First-principles data

Compound  Symmetry  Theory  Result
Mg3Pt7  C2/m  DFT-r2SCAN  DOS(EF) 0.61 per eV per atom
As1 Se1 Sn2  R-3m  r2SCAN+rVV10  density of states at the Fermi level with spin-orbit coupling 0.52 per eV per atom
Al3 B8 Ru9  P-62m  DFT-r2SCAN  mean atomic volume 10.5 Å³ per atom
C₁₆H₁₃N₃O₅  P2₁  r2SCAN+rVV10  theoretical direct band gap 2.26 eV
C12H30N8O6Pt  P-1  r2SCAN+rVV10  energy above the hull (EAH) 111 meV per atom; E_coh per atom 4.33 eV/atom; mass density 2.06 g/cm³; E_form (SOC) -0.399 eV/atom
Ba1 Ni1 Pu1 S3  Cmcm  DFT-r2SCAN  electric field gradient Vzz at Ba -4.17 ×10²¹ V/m²; asymmetry parameter of the electric field gradient at Ba 0.36; size of the Ba NMR quadrupolar coupling CQ 23.8 MHz; Ba NQR frequency ν_NQR (highest line) 12.2 MHz; electric field gradient Vzz at Ni 2.78 ×10²¹ V/m²; asymmetry parameter of the electric field gradient at Ni 0.60
Cr2 F12 Zn1  P-1  DFT-HSE06  theoretical band gap Eg 2.75 eV
Br6 Cr1 Cs2 Na1  P-3m1  r2SCAN+U+rVV10  valence-band separation Ev1 − Ev2 within the VBM spin channel 0.07 eV